DFT results

BaCa2MgSnSiO8 (space group P3); optPBE-vdW (remark: doubtful); hole effective mass (harmonic mean over directions): 3.049 mₑ
HgZnSeTe (space group R3m), In substituting for Hg (next to 3 Se and 1 Te), 1 in 8; r²SCAN; a-axis lattice constant: 4.373 Å; c-axis lattice parameter: 42.47 Å; average distance from the impurity site to the 4 nearest atoms: 2.704 Å; change in average atomic volume: 1.056 %
In2Rh3S2 (space group #166); HSE06; formation energy from the elements: -0.7 eV per atom
Pb3ZnLa5 (space group #193), neutral La-on-Zn antisite defect (La(Zn)), calculated in a cell of 36 atoms; r²SCAN; near-Fermi-level density of states (DOS, window half-width ≈ 0.4 eV): 1.085 states/eV per atom